Simulation summary

Crystal  Symmetry  Theory  Result
Sr3ZnAl3Ge2  P-62m  r2SCAN  3d orbital population per Zn atom (occupied states) 9.9; normalized first moment of the occupied Zn 3d projected density of states about E<sub>F</sub> -7.60 eV; 3p orbital population per Al atom (occupied states) 2.5; normalized first moment of the occupied Al 3p projected density of states about E<sub>F</sub> -2.80 eV; 4s orbital population per Ge atom (occupied states) 1.6; normalized first moment of the occupied Ge 4s projected density of states about E<sub>F</sub> -8.24 eV
orthorhombic La<sub>2</sub>Co<sub>2</sub>AlC  #71  r2SCAN  3p orbital population per Al atom (occupied states) 2.3; normalized first moment of the occupied Al 3p projected density of states about E<sub>F</sub> -2.14 eV; 2p orbital population per C atom (occupied states) 3.2; normalized first moment of the occupied C 2p projected density of states about E<sub>F</sub> -3.62 eV
monoclinic K<sub>2</sub>GaAs<sub>2</sub>  #14  r²SCAN+rVV10  3p orbital population per K atom (occupied states) 6.0; normalized first moment of the occupied K 3p projected density of states about the VBM -14.47 eV; 4s orbital population per Ga atom (occupied states) 1.1; normalized first moment of the occupied Ga 4s projected density of states about the VBM -6.73 eV; 4p orbital population per Ga atom (occupied states) 2.0; 4s orbital population per As atom (occupied states) 1.6
hexagonal BaRh<sub>6</sub>Bi<sub>4</sub>  #187  r2SCAN  6p orbital population per Bi atom (occupied states) 3.2; normalized first moment of the occupied Bi 6p projected density of states about E<sub>F</sub> -3.99 eV
La2Rh3PdIn2  P3m1  r2SCAN  4d orbital population per Pd atom (occupied states) 9.3; normalized first moment of the occupied Pd 4d projected density of states about E<sub>F</sub> -3.05 eV; 5s orbital population per In atom (occupied states) 1.2; normalized first moment of the occupied In 5s projected density of states about E<sub>F</sub> -6.03 eV; 5p orbital population per In atom (occupied states) 1.9; normalized first moment of the occupied In 5p projected density of states about E<sub>F</sub> -2.74 eV
orthorhombic PdCu<sub>14</sub>Al  #38  r2SCAN  4d orbital population per Pd atom (occupied states) 9.4; normalized first moment of the occupied Pd 4d projected density of states about E<sub>F</sub> -3.73 eV; 3d orbital population per Cu atom (occupied states) 9.8; normalized first moment of the occupied Cu 3d projected density of states about E<sub>F</sub> -3.03 eV; 3p orbital population per Al atom (occupied states) 2.7; normalized first moment of the occupied Al 3p projected density of states about E<sub>F</sub> -4.26 eV
rhombohedral Ba<sub>2</sub>SrSbO<sub>6</sub>  #148  r2SCAN  2p orbital population per O atom (occupied states) 5.2; normalized first moment of the occupied O 2p projected density of states about E<sub>F</sub> -1.47 eV
triclinic Hf<sub>2</sub>ON<sub>2</sub>  #1  r2SCAN  5d orbital population per Hf atom (occupied states) 1.9; normalized first moment of the occupied Hf 5d projected density of states about the VBM -3.22 eV; 2p orbital population per O atom (occupied states) 5.0; normalized first moment of the occupied O 2p projected density of states about the VBM -3.82 eV; 2p orbital population per N atom (occupied states) 4.2; normalized first moment of the occupied N 2p projected density of states about the VBM -2.04 eV